Benchmark for thiospinel FeIn2S4

Density. In the lab it is 4.67 g/cm³ (indite, calculated from X-ray cell), 4.59 g/cm³ (indite, given as specific gravity) and 4.49 g/cm³ (spinel, 298 K). Calculations give 4.531 g/cm³ with DFT-PBE, 4.747 g/cm³ with DFT-PBEsol and 4.56 g/cm³ with DFT (r2SCAN).

Lattice constant a. Experiment gives 10.598 Å (spinel), 10.62 Å (spinel, 298 K) and 10.61 Å (spinel, 298 K). Calculations give 10.5 Å with DFT-PBEsol and 10.66 Å with DFT-PBE.